Calculated properties

When the etch step (*Ge)(*GeH)2Ge• + COF2(g) → (*Ge)(*GeH)2GeF + COF(g) (the dangling bond taking F from COF2) on H/Ge(110) at a coverage of one H on every top-layer Ge atom (1.36 nm² supercell) is calculated with RPBE//r2SCAN+rVV10 (remark: r2SCAN+rVV10 missed its lab check on barriers; semilocal DFT tends to lower or remove radicals' barriers), the E_a (from the adsorbed state) is 1.24 eV, the energy of the transition state with respect to the infinitely separated reactants is 1.30 eV, the E(TS) − E(adsorbed products) is 0.80 eV and the overall E_a (max. rise from any state to a later one, incl. desorption) is 1.30 eV.

When the band of the Hf-O stretch of OH bonded to Hf (mixed with the bend of OH bonded to Hf; the 2nd highest in wavenumber of 3 such; one mode per cell) at the reacting site before the step Hf-O-H* + InMe3 → Hf-O-InMe2* + CH4 (earlier: HfCl4 binds at O-H and loses Cl as HCl, then H2O replaces the grafted group's Cl with OH, releasing HCl (three times)) on α-cristobalite SiO2(101) with 4.9 single silanols per nm² (1.6 nm² cell) is calculated with r2SCAN+rVV10 (remark: not checked against measurements; less sure, as it couples to atoms that were held), the I_IR per cell (E ⊥ surface) is 1.0 km/mol.

We ran r2SCAN + one-dimensional multiphonon theory with HSE06 coupling on Fe on Hf's site in HfZrO4 in Pc (net spin 4 μB at charge +2 and 5 μB at charge +1, in a metastable form at charge +1) (remark: the same atoms are lower as another defect; a lower electronic state was found; the host also self-traps holes; such values missed their lab check badly, and real capture can be far faster) and found that its direct nonradiative multiphonon hole capture cross section at T = 300 K, initial charge state +1 is 2.4e-17 cm².

When the surface step SiI2OC(CH3)(CHC(CH3)(O))* → SiIOC(CH3)(CHC(CH3)(O))* + I* on the Co/Si-terminated CoSi2(110) surface is calculated with harmonic transition-state theory on r2SCAN+rVV10//rev-vdW-DF2 (remark: the same calculation in rev-vdW-DF2 missed its lab check on barriers), the log₁₀ of the forward rate constant k_f (s⁻¹) at 200 °C is 11.6, the log₁₀ of the forward rate constant k_f (s⁻¹) at 300 °C is 11.8, the log₁₀ of the forward rate constant k_f (s⁻¹) at 400 °C is 11.9 and the lg(k_rev/s⁻¹) at 300 °C, site-normalised, unit coverages is 7.7.

When the 180° domain wall on (11-20) in R3c LiNbO3 (Y wall, +3% biaxial strain perpendicular to the polar axis) is calculated with HSE06 on r2SCAN+rVV10 geometries (remark: not checked against measurements), the domain wall energy per unit area is 160.5 mJ/m² and the domain-wall migration barrier per unit area is 35.2 mJ/m².

When Ba on the Zn site (Ba_{Zn}) in zinc-blende ZnS in F-43m, cubic is calculated with HSE06, the shortest Ba–S bond length, q = +2 is 2.91 Å, the displacement of Ba from the lattice site in charge state +2 is 1.08 Å, the shortest Ba–S bond length, q = +1 is 2.80 Å, the displacement of Ba from the lattice site in charge state +1 is 0.93 Å, the shortest Ba–S bond length, q = 0 is 2.77 Å and the displacement of Ba from the lattice site in charge state 0 is 0.48 Å.

When CH3C(CH2)CH3 adsorbed on the (10-11) facet of Ni2Al3 with Al as the terminating layer is calculated with r2SCAN+rVV10//rev-vdW-DF2 (remark: the same calculation in rev-vdW-DF2 missed its lab check), the surface binding energy of the adsorbate, E_b (negative if bound) is -1.55 eV and the E_form using CH4 gas and H2 gas as references is 2.15 eV.

We ran PBEsol on r2SCAN geometries on one impact of a neutral 25 eV Kr atom on Si0.5Ge0.5(100)-(2×1), with one Cl on each dimer atom (incident along the normal, on a line that passes 0.53 Å from Cl 2.0 Å above the top and 1.22 Å from Ge at the top, slab at 0 K) (remark: not checked against measurements; one trajectory, not a mean) and found that its net impact-induced energy change after slab relaxation, counting departed species at rest and taking the unimpacted slab plus free projectile as zero is 4.56 eV.

We ran LAK ΔSCF on r2SCAN geometries on a Ga atom (neighbours O at 1.83, 1.84, 1.88 and 1.92 Å; nearest metal Ga at 3.09 Å; 2.63 Å from the defect) at an O vacancy (charge +2; the missing O was bonded to 2 Ga and 1 Zn; nearest metals Ga at 2.3 Å, Ga at 2.5 Å, Ga at 2.6 Å, Zn at 3.1 Å and Ga at 3.4 Å) in amorphous gallium zinc oxide with an atomic Ga:Zn ratio of 2:1 (remark: not checked against measurements; a learned potential made the glass; without the cell's charged background, about 0.2 eV higher per unit of positive charge) and found that its Ga 2p binding energy relative to the average for gallium in the defect-free film is 0.48 eV.

When gaseous Mg(O2CH) (name: (formato)magnesium) is calculated with G0W0@ωB97X-D3(BJ)//ωB97X-D3(BJ) (remark: not checked against measurements), the binding energy of the occupied level numbered 7 from the HOMO, degenerate sets counted once is 20.4 eV, the binding energy of the occupied level numbered 8 from the HOMO, degenerate sets counted once is 30.6 eV and the binding energy of the occupied level numbered 9 from the HOMO, degenerate sets counted once is 33.7 eV.

When tantalum-doped anatase TiO2 (I41/amd), 3.12% Ti-site substitution, 9.1×10²⁰ cm⁻³ (periodic dopants in the neutral charge state, lattice vectors of the r2SCAN-relaxed undoped host, spin-orbit effects omitted) is calculated with TASK on r2SCAN geometries (remark: not checked against measurements), the Fermi level relative to the conduction band minimum of the undoped host at the same electron concentration with a jellium background is 0.303 eV.

When a Zn atom (with a share of the trapped electrons; neighbours O at 1.92 and 1.94 Å; nearest metal Zn at 2.39 Å; 1.74 Å from the defect) at an O vacancy with one H 3.9 Å away (charge -1; as H on metal; the missing O was bonded to 1 In and 3 Zn; the metals nearest to the vacant site are Zn at 1.5 Å, Zn at 1.7 Å, Zn at 1.8 Å, Zn at 2.6 Å and Zn at 2.9 Å) in amorphous indium zinc oxide with an atomic In:Zn ratio of 1:3 is calculated with r2SCAN (remark: not checked against measurements; a learned potential made the glass; metals trap two of the electrons, and in HSE06 such forms are almost never as stable as charge +1; without the cell's charged background, about 0.2 eV higher per unit of positive charge; with the core hole its sign may differ), the ΔE_B(Zn 1s, initial state) with respect to the pristine-film Zn average is 1.28 eV and the initial-state contribution to the Zn 1s binding energy shift, referenced to the same atom with no defect present is 1.35 eV.

We ran PBEsol on HSE06 geometries on Mo on the Si site (Mo_{Si}) in 4H-silicon carbide in P6_3mc, hexagonal (4H polytype, charge -1, spin 3/2, on the quasi-cubic site of Si, about Cs symmetry, nucleus: Si with 4 C at 1.85 to 1.91 Å, 3.06 Å from the atom with the most spin, mean of 3 alike) and found that its net unpaired spin inside the atomic Voronoi polyhedron is 0.023 electrons.

When the reaction Si-O + CH3OH → Si-OCH3 + H-O of one molecule with one Si-O bond in La2Si2O7 in the amorphous state (single typical site, bond length 1.64 Å, target Si coordination: 4 O, leaving O coordination: 1 Si and 2 La, angles to the bond at O: 86°, 165°) is calculated with r2SCAN+rVV10 (remark: a learned potential made the glass; other bonds change too; the molecule splits at another bond first), the zero-point contribution to the energy of reaction (referenced to the isolated molecule and pristine glass) is 0.11 eV.

We ran r2SCAN on HSE06 geometries on C on O's site next to Fe on Ga's site in beta-Ga2O3 in C2/m (charge +3, spin 2, on the Ga site with 6 O at a mean 2.00 Å and the O site with 3 Ga at a mean 1.87 Å, about Cs symmetry, nucleus: O with 1 C at 1.29 Å and 1 Ga at 1.96 Å, 2.71 Å from the atom with the most spin, mean of 2 alike) and found that its net unpaired spin inside the atomic Voronoi polyhedron is 0.026 electrons.

When the reaction chain-C6* → CCCCC* + C* on Al/Co-terminated CoAl(110) (chain-C6: a chain of bare carbon atoms) is calculated with harmonic transition-state theory on optB88-vdW//rev-vdW-DF2 (remark: the same calculation in rev-vdW-DF2 missed its lab check on barriers), the lg(k_rev/s⁻¹) at 300 °C, site-normalised, unit coverages is 0.9.